Calculated properties

Compound	Case	Functional	Ir 4f7/2 BE (vs. EF, one-point calibration to experiment) [eV]	Ir 4f7/2 binding energy shift relative to the substrate peak [eV]	Initial-state contribution to the Ir 4f7/2 core-level shift relative to the substrate peak [eV]	Final-state component of the Ir 4f7/2 CLS (referenced to the substrate line) [eV]
Ir(111), with a quarter layer of O in fcc hollows (2×2)	surface Ir atom (bonded to 9 Ir, and to O of the adsorbate; 1.2 Å below the adsorbate-free surface's top heavy atom) beside intact adsorbed EtOH, coverage 0.98 per nm²	r2SCAN ΔSCF on r2SCAN+rVV10 geometries	60.45	-0.36	-0.39	0.03